DFT results

## unsupported (0001) nanosheet of 7 cation layers taken from the wurtzite polymorph of AlN (P6_3mc), 2×2 lateral cell, 3 adsorbed OH⁻ on the positive polar face and 3 H⁺ on the negative one, 1 In on Al sites per 33 Å² in the central layers of the film
r²SCAN+rVV10 results
remark: not checked against measurements
mean Δ bond vector, doped vs undoped, cation layer 7 from the positive end of the polarization: 0.00 Å